First-principles data

At the r2SCAN+rVV10 level, an isolated slab of 10 cation layers cleaved from bulk rutile TiO₂ (P42/mnm) along the (001) plane (double-sided adsorption, 8 HF per side per (2×2) cell of 84 Å²) (remark: not checked against measurements; these methods wrongly put other TiO2 phases below rutile) shows an energy relative to bulk rutile (P42/mnm) and isolated HF at 0 K of -273.7 meV per cation.